Computed values

scalar-relativistic PBE0 run on Cr + Kr system (two neutral atoms in free space), zero of energy at infinitely separated atoms, lowest electronic state obtained (remark: not checked against measurements) finished: interaction energy (0.6 Å apart) = 824.5 eV, interaction energy (0.7 Å apart) = 500.1 eV, interaction energy (0.8 Å apart) = 308.6 eV, interaction energy (0.9 Å apart) = 192.8 eV, interaction energy (1 Å apart) = 123.9 eV, interaction energy (1.1 Å apart) = 81.55 eV
scalar-relativistic r2SCAN run on Zn + Pb system (two neutral atoms in free space), zero of energy at infinitely separated atoms, lowest electronic state obtained (remark: not checked against measurements; lacks spin-orbit coupling, which matters here) finished: interaction energy (1.8 Å apart) = 5.339 eV, interaction energy (2 Å apart) = 1.614 eV, interaction energy (2.2 Å apart) = 0.025 eV, interaction energy (2.4 Å apart) = -0.585 eV
scalar-relativistic Hartree-Fock run on an isolated pair of neutral F and Pb atoms, lowest electronic state found, relative to the separate atoms (remark: not checked against measurements; lacks spin-orbit coupling, which matters here) finished: interaction energy (0.9 Å apart) = 145.9 eV, interaction energy (1 Å apart) = 92.40 eV, interaction energy (1.1 Å apart) = 58.14 eV, interaction energy (1.2 Å apart) = 35.05 eV, interaction energy (1.3 Å apart) = 20.08 eV, interaction energy (1.4 Å apart) = 10.68 eV
scalar-relativistic r2SCAN run on Mg + Sb system (two neutral atoms in free space), zero of energy at infinitely separated atoms, lowest electronic state obtained (remark: not checked against measurements; the basis may hold a barely bound electron too tightly) finished: interaction energy (0.4 Å apart) = 2201.4 eV